First-principles data

Within PBEsol, YAlSe3 in Imma is found to have a lattice constant a of 6.779 Å, a lattice constant b of 9.973 Å, a lattice constant c of 6.784 Å, a density of 5.110 g/cm³, a mean distance to the nearest neighbour of 2.589 Å and a shortest distance from Al to another atom of 2.498 Å.
YInO$_{3}$ in P3m1 was studied in MACE-MPA-0+D3(BJ) (machine-learned potential) (remark: doubtful: the cell is unstable against strain in DFT), where its elastic constant C11 equals 218.3 GPa, its elastic constant C12 equals 169.4 GPa, its elastic constant C13 equals 113.0 GPa, its elastic constant C33 equals 189.3 GPa and its elastic constant C44 equals 64.53 GPa.
Al$_{2}$Ga$_{3}$InP$_{6}$ in Pm was studied in PBE, where its formation energy equals -0.4 eV/atom.
CsCl-type CoSi in Pm-3m was studied in SCAN, where its density of states within about 0.2 eV of the Fermi level equals 0.285 states/eV per atom, its mean Fermi velocity equals 4.014 10⁵ m/s, its spin polarisation near the Fermi level equals -38.07 % and its largest spin moment on one atom equals 0.926 μB.